Relaxed structures from a DFT study of these cases:
- bis(cyclopentadienyl)ruthenium adsorbed on Si(110), with one H on each top Si atom
- the reaction Si-H* + RuCp2 → Si-Ru(C5H5)* + CpH (RuCp2 = bis(cyclopentadienyl)ruthenium) on Si(110), with one H on each top Si atom
- the reaction RuCp2 → Ru(C5H5)* + C5H5* (opening one of the surface's Si-Si bonds; RuCp2 = bis(cyclopentadienyl)ruthenium) on Si(110), with one H on each top Si atom

They can include metastable forms and reference structures, such as a clean host or a free molecule. Learned potentials proposed many of the starting structures, and made any amorphous part.

A slab (C10H34RuSi60), relaxed in r2SCAN+rVV10 with the first 24 atoms held:
105
Lattice="11.531 0 0 0 10.8715 0 0 0 30" pbc="T T F"
H 0 0.874 6
H 3.844 0.874 6
H 7.687 0.874 6
H 1.922 3.203 6
H 5.766 3.203 6
H 9.609 3.203 6
H 0 6.31 6
H 3.844 6.31 6
H 7.687 6.31 6
H 1.922 8.639 6
H 5.766 8.639 6
H 9.609 8.639 6
Si 0 0 7.214
Si 3.844 0 7.214
Si 7.687 0 7.214
Si 1.922 4.077 7.214
Si 5.766 4.077 7.214
Si 9.609 4.077 7.214
Si 0 5.436 7.214
Si 3.844 5.436 7.214
Si 7.687 5.436 7.214
Si 1.922 9.513 7.214
Si 5.766 9.513 7.214
Si 9.609 9.513 7.214
Si 0 1.359 9.129
Si 3.844 1.359 9.129
Si 7.688 1.359 9.13
Si 1.922 2.718 9.129
Si 5.766 2.717 9.126
Si 9.609 2.718 9.13
Si 0 6.795 9.128
Si 3.844 6.796 9.128
Si 7.688 6.795 9.129
Si 1.921 8.154 9.129
Si 5.766 8.154 9.129
Si 9.609 8.154 9.127
Si 3.844 -0.001 11.048
Si 11.53 0.001 11.049
Si 1.923 4.077 11.047
Si 5.766 4.077 11.043
Si 0 5.435 11.047
Si 3.844 5.436 11.046
Si 7.687 5.436 11.047
Si 1.921 9.513 11.048
Si 5.767 9.513 11.049
Si 9.609 9.512 11.046
Si 7.688 0.001 11.051
Si 9.609 4.077 11.05
Si 0 1.362 12.968
Si 3.844 1.357 12.967
Si 7.688 1.358 12.973
Si 1.923 2.718 12.966
Si 5.765 2.717 12.959
Si 9.608 2.723 12.975
Si 0 6.796 12.965
Si 3.844 6.795 12.966
Si 7.687 6.79 12.97
Si 1.922 8.155 12.968
Si 5.767 8.153 12.968
Si 9.608 8.153 12.964
Si 1.922 4.083 14.878
Si 5.762 4.078 14.87
Si 9.608 4.093 14.888
Si 0.004 5.429 14.876
Si 3.843 5.425 14.874
Si 7.68 5.43 14.888
Si 1.922 9.522 14.88
Si 5.765 9.519 14.88
Si 9.614 9.522 14.872
Si 0.002 10.866 14.877
Si 3.845 10.864 14.881
Si 7.689 10.861 14.886
H 3.846 0.866 16.093
H 7.69 0.862 16.101
H 11.529 0.866 16.092
H 1.921 3.211 16.092
H 5.749 3.186 16.069
H 9.618 3.213 16.098
H 0.023 6.311 16.084
H 3.843 6.302 16.086
H 7.663 6.304 16.1
H 1.92 8.648 16.093
H 5.757 8.638 16.091
H 9.628 8.643 16.078
H 9.823 6.724 17.643
H 7.69 3.777 17.723
H 7.65 8.323 17.737
H 5.523 5.396 17.778
C 9.342 7.09 18.538
C 7.207 4.167 18.606
C 6.06 5.018 18.635
C 8.192 7.936 18.587
Ru 7.733 6.048 19.569
C 9.748 6.817 19.88
C 7.599 3.908 19.955
C 5.742 5.284 20.003
C 7.886 8.185 19.96
H 10.59 6.21 20.176
H 8.43 3.293 20.266
H 7.074 8.793 20.329
H 4.925 5.894 20.357
C 6.694 4.597 20.818
C 8.848 7.494 20.759
H 8.89 7.487 21.837
H 6.721 4.597 21.897

A slab (C10H34RuSi60), relaxed in r2SCAN+rVV10 with the first 24 atoms held:
105
Lattice="11.531 0 0 0 10.8715 0 0 0 30" pbc="T T F"
H 0 0.874 6
H 3.844 0.874 6
H 7.687 0.874 6
H 1.922 3.203 6
H 5.766 3.203 6
H 9.609 3.203 6
H 0 6.31 6
H 3.844 6.31 6
H 7.687 6.31 6
H 1.922 8.639 6
H 5.766 8.639 6
H 9.609 8.639 6
Si 0 0 7.214
Si 3.844 0 7.214
Si 7.687 0 7.214
Si 1.922 4.077 7.214
Si 5.766 4.077 7.214
Si 9.609 4.077 7.214
Si 0 5.436 7.214
Si 3.844 5.436 7.214
Si 7.687 5.436 7.214
Si 1.922 9.513 7.214
Si 5.766 9.513 7.214
Si 9.609 9.513 7.214
Si 0 1.359 9.129
Si 3.844 1.359 9.129
Si 7.687 1.359 9.13
Si 1.922 2.717 9.126
Si 5.765 2.718 9.129
Si 9.609 2.717 9.129
Si 0 6.796 9.129
Si 3.844 6.796 9.128
Si 7.687 6.796 9.127
Si 1.922 8.155 9.13
Si 5.765 8.154 9.129
Si 9.609 8.155 9.129
Si 0 -0.001 11.048
Si 3.844 0.001 11.05
Si 1.921 4.078 11.042
Si 5.765 4.078 11.047
Si 9.609 4.077 11.049
Si -0.001 5.437 11.048
Si 3.843 5.436 11.046
Si 7.687 5.435 11.043
Si 5.765 9.512 11.05
Si 9.608 9.514 11.048
Si 7.686 0.001 11.051
Si 1.923 9.513 11.051
Si 0 1.358 12.968
Si 3.845 1.364 12.968
Si 7.686 1.362 12.971
Si 1.921 2.719 12.959
Si 5.766 2.726 12.972
Si 9.61 2.718 12.97
Si -0.001 6.795 12.969
Si 3.842 6.788 12.971
Si 7.687 6.795 12.96
Si 1.923 8.152 12.971
Si 5.763 8.15 12.969
Si 9.608 8.155 12.968
Si 1.916 4.08 14.871
Si 5.768 4.091 14.889
Si 9.609 4.085 14.881
Si -0.001 5.429 14.88
Si 3.839 5.424 14.888
Si 7.693 5.434 14.872
Si 1.922 9.521 14.881
Si 5.765 9.522 14.877
Si 9.609 9.521 14.88
Si 0 10.864 14.881
Si 3.843 10.865 14.878
Si 7.687 10.864 14.881
H 0 0.866 16.094
H 3.845 0.865 16.093
H 7.684 0.865 16.096
H 1.895 3.186 16.067
H 5.78 3.202 16.091
H 9.604 3.214 16.096
H 0.004 6.301 16.094
H 3.826 6.315 16.087
H 7.713 6.327 16.069
H 1.926 8.649 16.096
H 9.608 8.647 16.093
H 5.762 8.652 16.094
H 3.768 2.906 17.633
H 5.793 6.689 17.595
H 2.408 5.224 17.92
H 7.148 4.379 17.954
C 6.042 6.239 18.543
C 3.508 3.38 18.567
C 2.789 4.605 18.719
C 6.76 5.018 18.733
Ru 4.77 4.824 19.604
C 5.723 6.769 19.83
C 3.815 2.884 19.871
H 5.19 7.687 20.023
H 4.349 1.973 20.093
C 6.882 4.793 20.138
C 2.652 4.867 20.116
H 7.376 3.954 20.604
H 2.152 5.715 20.556
C 3.286 3.803 20.828
C 6.243 5.875 20.816
H 3.351 3.709 21.901
H 6.168 5.999 21.885

A slab (C10H34RuSi60), relaxed in r2SCAN+rVV10 with the first 24 atoms held:
105
Lattice="11.531 0 0 0 10.8715 0 0 0 30" pbc="T T F"
H 0 0.874 6
H 3.844 0.874 6
H 7.687 0.874 6
H 1.922 3.203 6
H 5.766 3.203 6
H 9.609 3.203 6
H 0 6.31 6
H 3.844 6.31 6
H 7.687 6.31 6
H 1.922 8.639 6
H 5.766 8.639 6
H 9.609 8.639 6
Si 0 0 7.214
Si 3.844 0 7.214
Si 7.687 0 7.214
Si 1.922 4.077 7.214
Si 5.766 4.077 7.214
Si 9.609 4.077 7.214
Si 0 5.436 7.214
Si 3.844 5.436 7.214
Si 7.687 5.436 7.214
Si 1.922 9.513 7.214
Si 5.766 9.513 7.214
Si 9.609 9.513 7.214
Si 0 1.361 9.123
Si 3.844 1.359 9.13
Si 7.687 1.36 9.13
Si 1.922 2.719 9.129
Si 5.765 2.719 9.13
Si 9.608 2.719 9.129
Si 0 6.795 9.13
Si 3.844 6.795 9.129
Si 7.686 6.795 9.129
Si 1.923 8.153 9.129
Si 5.765 8.154 9.129
Si 9.608 8.152 9.128
Si 3.843 -0.001 11.049
Si 7.687 -0.001 11.049
Si 1.922 4.079 11.049
Si 5.765 4.079 11.049
Si 9.608 4.079 11.049
Si 3.843 5.438 11.05
Si 7.687 5.438 11.05
Si 1.921 9.512 11.047
Si 5.765 9.512 11.05
Si 9.608 9.512 11.045
Si -0.001 10.869 11.033
Si 0 5.438 11.051
Si -0.001 1.35 12.948
Si 3.842 1.358 12.969
Si 7.688 1.359 12.969
Si 1.918 2.714 12.964
Si 5.765 2.717 12.967
Si 9.612 2.714 12.964
Si -0.001 6.798 12.973
Si 3.84 6.799 12.97
Si 7.689 6.797 12.971
Si 1.919 8.161 12.974
Si 5.765 8.154 12.971
Si 9.609 8.161 12.971
Si 11.53 0.012 14.874
Si 1.919 4.078 14.877
Si 5.763 4.085 14.877
Si 9.61 4.077 14.878
Si 3.839 5.425 14.877
Si 7.689 5.422 14.878
Si 11.53 5.424 14.88
Si 1.914 9.533 14.886
Si 5.766 9.524 14.881
Si 9.615 9.53 14.883
Si 3.843 10.866 14.884
Si 7.689 10.866 14.883
H 0 0.951 16.028
H 3.848 0.872 16.095
H 7.685 0.872 16.095
H 1.919 3.204 16.092
H 5.756 3.211 16.09
H 9.613 3.202 16.091
H 0 6.289 16.101
H 3.836 6.295 16.093
H 7.691 6.292 16.095
H 5.768 8.648 16.094
H 9.611 8.638 16.082
H 1.916 8.651 16.094
H 11.451 8.971 18.222
H 9.198 10.454 18.301
C 11.4 10.038 18.373
C 10.206 10.824 18.414
C 0.982 0.045 18.557
C 10.582 1.315 18.622
H 2.022 10.628 18.568
C 0.476 1.373 18.71
H 9.909 2.155 18.695
H 1.066 2.264 18.855
Ru 11.238 0.124 20.323
H 11.411 8.49 21.817
H 9.055 9.802 21.851
C 11.279 9.552 21.953
C 10.031 10.247 21.973
C 0.789 10.51 22.149
C 10.3 0.762 22.181
H 9.564 1.548 22.247
H 1.846 10.299 22.187
C 0.184 0.925 22.29
H 0.704 1.856 22.454

A slab (C10H34RuSi60), relaxed in r2SCAN+rVV10 with the first 24 atoms held:
105
Lattice="11.531 0 0 0 10.8715 0 0 0 30" pbc="T T F"
H 0 0.874 6
H 3.844 0.874 6
H 7.687 0.874 6
H 1.922 3.203 6
H 5.766 3.203 6
H 9.609 3.203 6
H 0 6.31 6
H 3.844 6.31 6
H 7.687 6.31 6
H 1.922 8.639 6
H 5.766 8.639 6
H 9.609 8.639 6
Si 0 0 7.214
Si 3.844 0 7.214
Si 7.687 0 7.214
Si 1.922 4.077 7.214
Si 5.766 4.077 7.214
Si 9.609 4.077 7.214
Si 0 5.436 7.214
Si 3.844 5.436 7.214
Si 7.687 5.436 7.214
Si 1.922 9.513 7.214
Si 5.766 9.513 7.214
Si 9.609 9.513 7.214
Si -0.001 1.359 9.128
Si 3.845 1.359 9.13
Si 7.687 1.359 9.129
Si 1.922 2.717 9.129
Si 5.766 2.718 9.129
Si 9.609 2.717 9.127
Si 0 6.796 9.129
Si 3.844 6.796 9.127
Si 7.687 6.795 9.128
Si 1.922 8.154 9.128
Si 5.766 8.154 9.129
Si 9.608 8.154 9.13
Si 1.921 4.077 11.047
Si 5.765 4.078 11.047
Si 9.609 4.077 11.044
Si 0 5.436 11.048
Si 3.843 5.436 11.044
Si 7.687 5.435 11.046
Si 1.923 9.516 11.046
Si 11.53 10.869 11.046
Si 3.847 0.001 11.051
Si 7.685 0.002 11.051
Si 5.767 9.511 11.051
Si 9.606 9.512 11.051
Si 0 1.353 12.965
Si 3.847 1.361 12.971
Si 7.683 1.363 12.972
Si 1.92 2.713 12.964
Si 5.764 2.73 12.974
Si 9.611 2.714 12.959
Si 0 6.799 12.966
Si 3.841 6.799 12.959
Si 7.688 6.783 12.972
Si 1.921 8.159 12.966
Si 5.769 8.15 12.972
Si 9.605 8.152 12.971
Si 1.918 4.081 14.872
Si 5.754 4.098 14.891
Si 9.622 4.076 14.868
Si 0.002 5.43 14.873
Si 3.828 5.436 14.867
Si 7.699 5.417 14.889
Si 1.922 9.522 14.88
Si 5.767 9.519 14.883
Si 9.606 9.522 14.882
Si -0.001 10.862 14.88
Si 3.845 10.863 14.882
Si 7.686 10.867 14.883
H 3.847 0.865 16.096
H 7.685 0.867 16.099
H 11.529 0.868 16.091
H 1.923 3.215 16.091
H 5.708 3.204 16.086
H 9.655 3.191 16.073
H 3.79 6.322 16.07
H 7.749 6.312 16.083
H 11.529 6.296 16.092
H 1.923 8.645 16.091
H 5.768 8.649 16.099
H 9.605 8.649 16.096
H 7.653 3.174 17.306
H 5.775 6.373 17.251
C 5.835 6.395 18.326
C 7.623 3.21 18.383
H 7.783 7.434 18.698
H 5.686 2.194 18.861
H 9.54 4.24 18.907
H 3.934 5.393 18.954
C 6.898 6.96 19.094
C 6.581 2.687 19.207
C 8.624 3.771 19.232
C 4.858 5.879 19.23
Ru 6.745 4.833 19.549
C 6.576 6.795 20.476
C 6.94 2.922 20.57
C 8.202 3.593 20.585
C 5.316 6.127 20.56
H 7.177 7.122 21.31
H 6.362 2.642 21.436
H 8.742 3.907 21.464
H 4.8 5.858 21.469

A slab (C10H34RuSi60), relaxed in r2SCAN+rVV10 with the first 24 atoms held:
105
Lattice="11.531 0 0 0 10.8715 0 0 0 30" pbc="T T F"
H 0 0.874 6
H 3.844 0.874 6
H 7.687 0.874 6
H 1.922 3.203 6
H 5.766 3.203 6
H 9.609 3.203 6
H 0 6.31 6
H 3.844 6.31 6
H 7.687 6.31 6
H 1.922 8.639 6
H 5.766 8.639 6
H 9.609 8.639 6
Si 0 0 7.214
Si 3.844 0 7.214
Si 7.687 0 7.214
Si 1.922 4.077 7.214
Si 5.766 4.077 7.214
Si 9.609 4.077 7.214
Si 0 5.436 7.214
Si 3.844 5.436 7.214
Si 7.687 5.436 7.214
Si 1.922 9.513 7.214
Si 5.766 9.513 7.214
Si 9.609 9.513 7.214
Si 0 1.359 9.129
Si 3.843 1.359 9.129
Si 7.688 1.359 9.129
Si 1.922 2.718 9.129
Si 5.765 2.716 9.127
Si 9.61 2.717 9.129
Si 0 6.795 9.13
Si 3.843 6.795 9.129
Si 7.688 6.797 9.123
Si 1.922 8.155 9.13
Si 5.765 8.155 9.129
Si 9.61 8.155 9.129
Si 3.843 0.002 11.049
Si 1.921 4.076 11.05
Si 5.765 4.077 11.044
Si 9.609 4.076 11.049
Si 0 5.435 11.049
Si 3.843 5.435 11.048
Si 7.687 5.434 11.034
Si 5.765 9.514 11.048
Si 9.609 9.514 11.049
Si 0 0.002 11.05
Si 7.687 0.002 11.051
Si 1.922 9.514 11.05
Si 7.686 6.787 12.949
Si 3.846 1.362 12.969
Si 7.686 1.363 12.971
Si 11.528 1.361 12.971
Si 1.921 2.718 12.971
Si 5.766 2.726 12.969
Si 9.608 2.724 12.976
Si -0.001 6.795 12.97
Si 3.845 6.793 12.97
Si 1.922 8.152 12.969
Si 5.768 8.151 12.963
Si 9.605 8.15 12.965
Si 1.921 4.088 14.881
Si 5.772 4.091 14.882
Si 9.601 4.097 14.887
Si 3.845 5.428 14.884
Si 7.685 5.445 14.872
Si 11.529 5.43 14.883
Si 1.923 9.521 14.878
Si 5.768 9.516 14.876
Si 9.606 9.515 14.878
Si 3.847 10.861 14.877
Si 7.687 10.862 14.879
Si 11.528 10.859 14.879
H 7.687 6.376 16.033
H 3.849 0.86 16.094
H 7.686 0.86 16.096
H 11.526 0.858 16.095
H 1.921 3.214 16.095
H 5.774 3.193 16.077
H 9.601 3.221 16.1
H 0.003 6.307 16.095
H 3.839 6.308 16.094
H 1.925 8.649 16.093
H 5.77 8.64 16.088
H 9.604 8.642 16.094
H 5.213 4.726 18.26
C 6.116 5.301 18.389
H 5.373 7.413 18.396
H 7.707 3.726 18.496
C 7.438 4.771 18.518
C 6.201 6.724 18.465
C 7.575 7.076 18.64
C 8.339 5.869 18.675
H 7.967 8.078 18.724
H 9.41 5.799 18.788
Ru 6.925 5.867 20.334
H 5.894 3.655 21.943
H 4.436 5.922 21.86
C 6.277 4.659 22.032
C 5.505 5.86 21.988
C 6.397 6.964 22.141
H 6.12 8.007 22.148
C 7.646 5.022 22.212
H 8.479 4.34 22.282
C 7.721 6.446 22.279
H 8.619 7.029 22.411

A slab (C10H34RuSi60), relaxed in r2SCAN+rVV10 with the first 24 atoms held:
105
Lattice="11.531 0 0 0 10.8715 0 0 0 30" pbc="T T F"
H 0 0.874 6
H 3.844 0.874 6
H 7.687 0.874 6
H 1.922 3.203 6
H 5.766 3.203 6
H 9.609 3.203 6
H 0 6.31 6
H 3.844 6.31 6
H 7.687 6.31 6
H 1.922 8.639 6
H 5.766 8.639 6
H 9.609 8.639 6
Si 0 0 7.214
Si 3.844 0 7.214
Si 7.687 0 7.214
Si 1.922 4.077 7.214
Si 5.766 4.077 7.214
Si 9.609 4.077 7.214
Si 0 5.436 7.214
Si 3.844 5.436 7.214
Si 7.687 5.436 7.214
Si 1.922 9.513 7.214
Si 5.766 9.513 7.214
Si 9.609 9.513 7.214
Si 0 1.359 9.129
Si 3.844 1.359 9.129
Si 7.687 1.359 9.13
Si 1.921 2.717 9.126
Si 5.765 2.718 9.129
Si 9.609 2.718 9.129
Si 0 6.796 9.129
Si 3.844 6.796 9.128
Si 7.687 6.796 9.127
Si 1.922 8.155 9.13
Si 5.766 8.154 9.129
Si 9.609 8.155 9.129
Si 0 0 11.049
Si 3.844 0.001 11.05
Si 1.921 4.078 11.042
Si 5.765 4.077 11.048
Si 9.609 4.077 11.049
Si -0.001 5.437 11.048
Si 3.843 5.436 11.045
Si 7.687 5.435 11.044
Si 5.765 9.513 11.049
Si 9.608 9.514 11.049
Si 7.686 0.001 11.051
Si 1.922 9.513 11.051
Si 0 1.358 12.968
Si 3.845 1.363 12.969
Si 7.685 1.362 12.971
Si 1.921 2.719 12.96
Si 5.766 2.726 12.973
Si 9.609 2.718 12.97
Si -0.001 6.795 12.969
Si 3.842 6.789 12.967
Si 7.687 6.795 12.961
Si 1.922 8.152 12.97
Si 5.763 8.151 12.968
Si 9.608 8.155 12.968
Si 1.917 4.08 14.872
Si 5.767 4.092 14.889
Si 9.608 4.085 14.881
Si -0.001 5.427 14.88
Si 3.839 5.427 14.884
Si 7.692 5.434 14.873
Si 1.922 9.52 14.882
Si 5.765 9.522 14.877
Si 9.608 9.521 14.881
Si 0 10.863 14.881
Si 3.842 10.865 14.879
Si 7.687 10.864 14.881
H 0.001 0.866 16.094
H 3.845 0.866 16.094
H 7.683 0.864 16.096
H 1.902 3.187 16.069
H 5.773 3.205 16.093
H 9.603 3.214 16.096
H 0.003 6.301 16.094
H 3.827 6.319 16.082
H 7.712 6.326 16.072
H 1.925 8.648 16.097
H 9.608 8.647 16.094
H 5.763 8.651 16.092
H 5.761 6.752 17.589
H 3.742 2.896 17.748
H 2.411 5.249 17.838
H 7.082 4.427 17.979
C 6.003 6.311 18.543
C 3.46 3.435 18.64
C 2.757 4.678 18.687
C 6.702 5.082 18.749
Ru 4.709 4.928 19.621
C 5.69 6.86 19.824
C 3.717 3.024 19.984
H 5.17 7.788 20.005
C 2.579 5.035 20.058
C 6.82 4.871 20.157
H 4.228 2.122 20.284
H 2.078 5.918 20.423
H 7.303 4.032 20.634
C 6.196 5.971 20.821
C 3.172 4.013 20.86
H 3.2 3.988 21.938
H 6.123 6.108 21.889

A slab (C5H28RuSi60), relaxed in r2SCAN+rVV10 with the first 24 atoms held:
94
Lattice="11.531 0 0 0 10.8715 0 0 0 30" pbc="T T F"
H 0 0.874 6
H 3.844 0.874 6
H 7.687 0.874 6
H 1.922 3.203 6
H 5.766 3.203 6
H 9.609 3.203 6
H 0 6.309 6
H 3.844 6.309 6
H 7.687 6.309 6
H 1.922 8.639 6
H 5.766 8.639 6
H 9.609 8.639 6
Si 0 0 7.214
Si 3.844 0 7.214
Si 7.687 0 7.214
Si 1.922 4.077 7.214
Si 5.766 4.077 7.214
Si 9.609 4.077 7.214
Si 0 5.436 7.214
Si 3.844 5.436 7.214
Si 7.687 5.436 7.214
Si 1.922 9.513 7.214
Si 5.766 9.513 7.214
Si 9.609 9.513 7.214
Si 0.011 1.363 9.13
Si 3.844 1.359 9.134
Si 7.676 1.365 9.125
Si 1.928 2.718 9.136
Si 5.757 2.718 9.136
Si 9.61 2.704 9.115
Si 0.004 6.803 9.114
Si 3.842 6.776 9.143
Si 7.683 6.799 9.117
Si 1.937 8.16 9.138
Si 5.752 8.157 9.137
Si 9.608 8.158 9.117
Si 7.664 0.018 11.047
Si 9.609 4.038 11.038
Si 0 5.401 10.995
Si 7.682 5.397 10.997
Si 9.609 9.57 10.992
Si 0.023 0.014 11.056
Si 3.85 0.07 11.104
Si 1.911 4.045 11.084
Si 5.77 4.046 11.083
Si 3.842 5.404 11.069
Si 1.946 9.54 11.053
Si 5.748 9.533 11.053
Si 11.508 6.834 12.827
Si 9.594 8.176 12.841
Si 9.61 2.622 12.933
Si 7.71 6.786 12.854
Si 5.779 8.143 12.945
Si 1.926 8.151 12.945
Si 7.681 1.301 13.024
Si 3.849 6.799 12.959
Si 11.52 1.27 13.052
Si 3.851 1.457 13.064
Si 1.859 2.758 13.084
Si 5.83 2.795 13.101
Si 11.361 5.537 14.746
Si 9.58 4.048 14.764
Si 3.868 5.514 14.925
Si 7.917 5.661 14.89
Si 1.915 9.478 14.884
Si 5.751 9.498 14.869
Si 7.761 10.707 14.896
Si 11.422 10.66 14.938
Si 3.829 10.85 14.893
Si 1.858 4.266 14.964
Si 5.91 4.314 14.988
Si 9.561 9.149 14.963
H 8.03 7.594 15.495
H 10.999 6.717 15.793
H 7.779 0.7 16.123
H 9.621 3.3 16.061
H 3.835 6.456 16.089
H 1.992 8.566 16.072
H 5.688 8.605 16.072
H 11.417 0.662 16.158
H 3.836 0.787 16.154
H 1.786 3.428 16.203
H 5.917 3.45 16.213
Ru 9.296 7.145 16.386
H 6.962 7.564 18.043
C 8.021 7.374 18.124
H 8.9 9.438 18.135
C 9.051 8.37 18.165
H 8.124 5.138 18.297
C 8.636 6.087 18.273
C 10.031 6.286 18.349
C 10.304 7.695 18.285
H 10.773 5.505 18.426
H 11.276 8.158 18.355

A slab (C5H28RuSi60), relaxed in r2SCAN+rVV10 with the first 24 atoms held:
94
Lattice="11.531 0 0 0 10.8715 0 0 0 30" pbc="T T F"
H 0 0.874 6
H 3.844 0.874 6
H 7.687 0.874 6
H 1.922 3.203 6
H 5.766 3.203 6
H 9.609 3.203 6
H 0 6.31 6
H 3.844 6.31 6
H 7.687 6.31 6
H 1.922 8.639 6
H 5.766 8.639 6
H 9.609 8.639 6
Si 0 0 7.214
Si 3.844 0 7.214
Si 7.687 0 7.214
Si 1.922 4.077 7.214
Si 5.766 4.077 7.214
Si 9.609 4.077 7.214
Si 0 5.436 7.214
Si 3.844 5.436 7.214
Si 7.687 5.436 7.214
Si 1.922 9.513 7.214
Si 5.766 9.513 7.214
Si 9.609 9.513 7.214
Si 0.011 1.363 9.13
Si 3.844 1.358 9.135
Si 7.676 1.366 9.125
Si 1.928 2.719 9.137
Si 5.757 2.718 9.136
Si 9.611 2.704 9.115
Si 0.005 6.804 9.116
Si 3.842 6.777 9.142
Si 7.683 6.799 9.118
Si 1.936 8.161 9.138
Si 5.752 8.157 9.137
Si 9.608 8.158 9.117
Si 7.665 0.016 11.045
Si 9.609 4.041 11.036
Si 0 5.405 11
Si 7.682 5.398 10.999
Si 9.609 9.567 10.993
Si 0.023 0.013 11.056
Si 3.851 0.067 11.103
Si 1.911 4.047 11.084
Si 5.768 4.048 11.081
Si 3.841 5.407 11.069
Si 1.946 9.538 11.054
Si 5.749 9.531 11.055
Si 11.509 6.835 12.838
Si 9.593 8.175 12.845
Si 9.611 2.625 12.929
Si 7.71 6.781 12.862
Si 1.927 8.152 12.949
Si 7.679 1.308 13.015
Si 11.52 1.272 13.05
Si 3.85 6.799 12.961
Si 5.781 8.142 12.95
Si 3.852 1.454 13.061
Si 1.861 2.756 13.08
Si 5.827 2.797 13.096
Si 11.369 5.523 14.749
Si 9.579 4.042 14.764
Si 3.871 5.51 14.925
Si 7.915 5.657 14.902
Si 1.914 9.48 14.886
Si 5.752 9.502 14.872
Si 7.755 10.723 14.888
Si 11.423 10.666 14.937
Si 3.828 10.852 14.895
Si 1.865 4.256 14.964
Si 5.91 4.308 14.987
Si 9.553 9.168 14.957
H 8.016 7.652 15.462
H 10.966 6.645 15.833
H 7.775 0.717 16.114
H 9.624 3.283 16.055
H 3.837 6.451 16.09
H 1.989 8.57 16.075
H 5.701 8.618 16.082
H 11.419 0.668 16.157
H 3.836 0.792 16.153
H 1.795 3.416 16.201
H 5.91 3.438 16.208
Ru 9.234 7.176 16.385
H 6.853 6.988 17.974
H 8.197 9.33 17.985
C 7.921 7.101 18.081
C 8.636 8.349 18.078
C 8.864 6.048 18.317
C 10.022 8.055 18.295
H 8.642 4.996 18.389
C 10.144 6.643 18.432
H 10.825 8.772 18.363
H 11.073 6.108 18.562

A slab (C10H34RuSi60), relaxed in r2SCAN+rVV10 with the first 24 atoms held:
105
Lattice="11.531 0 0 0 10.8715 0 0 0 30" pbc="T T F"
H 0 0.874 6
H 3.844 0.874 6
H 7.687 0.874 6
H 1.922 3.203 6
H 5.766 3.203 6
H 9.609 3.203 6
H 0 6.309 6
H 3.844 6.309 6
H 7.687 6.309 6
H 1.922 8.639 6
H 5.766 8.639 6
H 9.609 8.639 6
Si 0 0 7.214
Si 3.844 0 7.214
Si 7.687 0 7.214
Si 1.922 4.077 7.214
Si 5.766 4.077 7.214
Si 9.609 4.077 7.214
Si 0 5.436 7.214
Si 3.844 5.436 7.214
Si 7.687 5.436 7.214
Si 1.922 9.513 7.214
Si 5.766 9.513 7.214
Si 9.609 9.513 7.214
Si 3.845 1.356 9.118
Si 7.701 1.353 9.136
Si 11.519 1.36 9.131
Si 1.918 2.711 9.103
Si 5.773 2.716 9.129
Si 9.606 2.739 9.145
Si 3.846 6.811 9.11
Si 11.518 6.795 9.137
Si 1.909 8.145 9.127
Si 5.78 8.145 9.119
Si 9.605 8.154 9.134
Si 7.693 6.785 9.153
Si 1.914 4.133 10.96
Si 5.762 4.098 11.031
Si 3.848 5.47 11.025
Si 5.795 9.499 11.032
Si 3.846 10.804 10.988
Si 7.717 10.846 11.049
Si 11.521 10.857 11.042
Si 9.595 4.108 11.074
Si 7.667 5.466 11.122
Si 11.522 5.469 11.086
Si 1.899 9.486 11.058
Si 9.629 9.456 11.093
Si 3.84 1.364 12.808
Si 1.942 2.713 12.782
Si 7.664 1.365 12.936
Si 11.528 1.394 12.919
Si 5.738 2.715 12.911
Si 3.853 6.854 12.934
Si 9.584 2.724 12.968
Si 1.915 8.175 13.028
Si 5.758 8.213 12.999
Si 0.047 6.704 13.117
Si 7.648 6.782 13.116
Si 9.623 8.093 13.055
Si 2.197 3.909 14.75
Si 3.95 5.409 14.747
Si 11.504 0.063 14.846
Si 3.755 0.252 14.847
Si 7.653 0.037 14.872
Si 5.793 3.959 14.896
Si 1.922 9.637 14.905
Si 9.596 9.578 14.888
Si 5.653 9.672 14.865
Si 9.653 3.97 14.957
Si 0.17 5.147 14.989
Si 8.095 5.722 15.251
H 2.227 2.262 15.409
H 9.199 6.728 15.501
H 5.109 2.909 15.953
H 3.83 6.193 16.024
H 7.668 0.933 16.075
H 11.48 0.942 16.058
H 9.617 2.997 16.092
H 5.563 8.822 16.096
H 4.505 1.025 16.162
H 0.236 5.989 16.227
H 1.968 8.819 16.159
H 9.666 8.833 16.178
Ru 3.5 2.321 16.481
H 6.087 6.048 16.723
C 7.153 6.046 16.96
H 7.454 8.26 17.325
H 7.489 3.878 17.559
C 7.66 7.25 17.645
H 0.875 2.301 17.752
C 7.672 4.92 17.78
H 2.238 4.637 17.87
C 1.92 2.412 17.999
C 2.646 3.653 18.046
C 2.819 1.359 18.317
H 2.571 0.311 18.377
C 3.989 3.356 18.401
H 4.794 4.073 18.488
C 4.111 1.946 18.563
C 8.448 6.871 18.682
H 5.006 1.417 18.849
C 8.464 5.427 18.761
H 8.996 7.534 19.34
H 9.029 4.849 19.48
